{"formula": "TlBr (thallium bromide)", "sg": "P6_3/mmc", "case": "Tl-site Zn, substituted fraction x = 1/18", "xc": "GGA-PBEsol", "total spin magnetic moment of the cell [μB]": 1, "maximum local spin moment [μB]": 0.163}
{"formula": "Li2OsCl6", "sg": "R-3", "case": "Li-site Zn, substituted fraction x = 1/8", "xc": "HSE06 hybrid DFT", "total spin magnetic moment of the cell [μB]": 7, "maximum local spin moment [μB]": 1.595}
{"formula": "ZnTe", "sg": "P6422", "case": "Sn substituting for Te, 1 in 12", "xc": "WC", "total spin magnetic moment of the cell [μB]": 0.089, "maximum local spin moment [μB]": 0.032}
{"formula": "Hf2Zr2S3Se5", "sg": "P1", "case": "neutral vacant S site (site 3 of 3), supercell of 24 atoms", "xc": "TASK", "total spin magnetic moment of the cell [μB]": 1.987, "maximum local spin moment [μB]": 0.502}
{"formula": "Ag2Te3Mo3O16", "sg": "C2", "case": "neutral vacant O site (site 6 of 8), supercell of 24 atoms", "xc": "AK13", "total spin magnetic moment of the cell [μB]": 2, "maximum local spin moment [μB]": 0.956}
{"formula": "CrSeI", "sg": "P21/m", "case": "Sb substituting for Se, 1 in 8", "xc": "r2SCAN+SOC", "total spin magnetic moment of the cell [μB]": 23.07, "maximum local spin moment [μB]": 3.228, "magnitude of the largest atomic orbital magnetic moment [μB]": 0.015}
{"formula": "Cd2OSe", "sg": "I-42d", "case": "Cd-site Ag, substituted fraction x = 1/16", "xc": "GGA-PBEsol", "total spin magnetic moment of the cell [μB]": 0.936, "maximum local spin moment [μB]": 0.184}
{"formula": "Fe3Al2Si3", "sg": "P-1", "case": "Fe-site Na (8-fold site), substituted fraction x = 1/18", "xc": "GGA-PBEsol", "total spin magnetic moment of the cell [μB]": 0.999, "maximum local spin moment [μB]": 0.427}
{"formula": "Mg2AlBiO6", "sg": "R3", "case": "neutral vacant Mg site (site 2 of 2), supercell of 40 atoms", "xc": "GGA-PBEsol", "total spin magnetic moment of the cell [μB]": 2, "maximum local spin moment [μB]": 0.294}
{"formula": "SiO2", "sg": "P21", "case": "Pd substituting for Si (site 2 of 2), 1 in 16", "xc": "GGA-PBEsol", "total spin magnetic moment of the cell [μB]": 2, "maximum local spin moment [μB]": 0.715}
{"formula": "Zn2In3AlO8", "sg": "R-3m", "case": "In-site Cd, substituted fraction x = 1/6", "xc": "GGA-PBEsol", "total spin magnetic moment of the cell [μB]": 1, "maximum local spin moment [μB]": 0.141}
{"formula": "Rb2KTlI4", "sg": "P2/m", "case": "neutral vacant I site (next to 2 K, 3 Rb and 1 Tl), supercell of 32 atoms", "xc": "r2SCAN meta-GGA", "total spin magnetic moment of the cell [μB]": 1, "maximum local spin moment [μB]": 0.242}
{"formula": "BaPdAg2In4", "sg": "R-3m", "case": "Fe substituting for Pd, 1 in 4", "xc": "r2SCAN meta-GGA", "remark": "doubtful", "total spin magnetic moment of the cell [μB]": 2.536}
{"formula": "Fr5AuBr4", "sg": "Fmmm", "case": "Br-site S (site 2 of 2), substituted fraction x = 1/12", "xc": "HSE06 hybrid DFT", "total spin magnetic moment of the cell [μB]": 1}
{"formula": "chalcopyrite silver indium selenide", "case": "Ag-site Ni, substituted fraction x = 1/8", "xc": "r2SCAN meta-GGA", "total spin magnetic moment of the cell [μB]": 1.076, "maximum local spin moment [μB]": 0.934}
{"formula": "MnSeO4 (manganese selenate)", "sg": "Pnma", "case": "O-site N (2-fold site), 6.25% N doping", "xc": "DFT-LDA", "remark": "not the ground state", "total spin magnetic moment of the cell [μB]": 19, "maximum local spin moment [μB]": 4.774}
{"formula": "Ti2V3Fe", "sg": "R-3m", "case": "Ti-site Mn, substituted fraction x = 1/8", "xc": "r2SCAN meta-GGA", "remark": "doubtful", "total spin magnetic moment of the cell [μB]": 0.920}
{"formula": "Ba2PI", "sg": "R-3m", "case": "neutral P-on-I antisite, 28-atom cell", "xc": "r2SCAN meta-GGA", "total spin magnetic moment of the cell [μB]": 2}
{"formula": "SrSiO3", "sg": "Pm-3m", "case": "Ni substituting for Si, 1 in 8", "xc": "DFT-LDA", "remark": "doubtful: the run may have ended in a false, metastable or unconverged electronic or spin state", "total spin magnetic moment of the cell [μB]": 0.088, "maximum local spin moment [μB]": 0.010}
{"formula": "ZnWO4 (zinc tungstate)", "sg": "P2/c", "case": "Zn-site Pd, substituted fraction x = 1/4", "xc": "mBEEF", "total spin magnetic moment of the cell [μB]": 2, "maximum local spin moment [μB]": 1.350}
{"formula": "Zr2N2Se", "sg": "P6_3/mmc", "case": "N-site Si, substituted fraction x = 1/16", "xc": "DFT-LDA", "remark": "doubtful", "total spin magnetic moment of the cell [μB]": 0.185, "maximum local spin moment [μB]": 0.022}
{"formula": "SrTiF5", "sg": "C2/c", "case": "neutral F self-interstitial, supercell of 28 atoms", "xc": "GGA-PBEsol", "total spin magnetic moment of the cell [μB]": 3, "maximum local spin moment [μB]": 0.709}
{"formula": "Ba3W2O9", "sg": "R-3m", "case": "Ba-site Rb (site 2 of 2), substituted fraction x = 1/6", "xc": "GGA-PBEsol", "total spin magnetic moment of the cell [μB]": 1, "maximum local spin moment [μB]": 0.138}
{"formula": "MgO (magnesium oxide)", "case": "Mg-site Ga, 6.25% Ga doping", "xc": "GGA-PBEsol", "remark": "doubtful: the moment doesn't fit the electron count, so bands are partly filled on this k-mesh", "total spin magnetic moment of the cell [μB]": 0.594, "maximum local spin moment [μB]": 0.133}
{"formula": "Na2LiTlCl6", "sg": "R3", "case": "neutral Tl vacancy, 40-atom cell", "xc": "r2SCAN meta-GGA", "total spin magnetic moment of the cell [μB]": 3, "maximum local spin moment [μB]": 0.438}
{"formula": "Ga2S2Te", "sg": "I41md", "case": "Bi substituting for Te, 1 in 8", "xc": "r2SCAN+D3(BJ)", "total spin magnetic moment of the cell [μB]": 1, "maximum local spin moment [μB]": 0.360}
{"formula": "TiCoPtAl", "sg": "R3m", "case": "Pt-site Ni, substituted fraction x = 1/8", "xc": "GGA-PBEsol", "total spin magnetic moment of the cell [μB]": 0.006, "maximum local spin moment [μB]": 1.253}
{"formula": "Ga3AlN4", "sg": "Fmm2", "case": "neutral N vacancy (site 1 of 4), 32-atom cell", "xc": "r2SCAN+D3(BJ)", "total spin magnetic moment of the cell [μB]": 1, "maximum local spin moment [μB]": 0.097}
{"formula": "CdIn4As4Se", "sg": "R3m", "case": "As-site Ge (site 1 of 4), substituted fraction x = 1/16", "xc": "r2SCAN+rVV10", "remark": "doubtful: the moment doesn't fit the electron count, so bands are partly filled on this k-mesh", "total spin magnetic moment of the cell [μB]": 0.556, "maximum local spin moment [μB]": 0.124}
{"formula": "TiAl2Cl8", "sg": "C2/c", "case": "neutral vacant Ti site, supercell of 44 atoms", "xc": "rVV10", "total spin magnetic moment of the cell [μB]": 4, "maximum local spin moment [μB]": 1.311}
{"formula": "In2Ga6Se7S", "sg": "P3m1", "case": "Se-site As (site 3 of 7), substituted fraction x = 1/21", "xc": "r2SCAN meta-GGA", "remark": "doubtful", "total spin magnetic moment of the cell [μB]": 0.125, "maximum local spin moment [μB]": 0.035}
{"formula": "Mg2Zr3O8", "sg": "C2/m", "case": "Zr-site Sb (site 2 of 2), substituted fraction x = 1/6", "xc": "DFT-LDA", "remark": "doubtful", "total spin magnetic moment of the cell [μB]": 0.478, "maximum local spin moment [μB]": 0.216}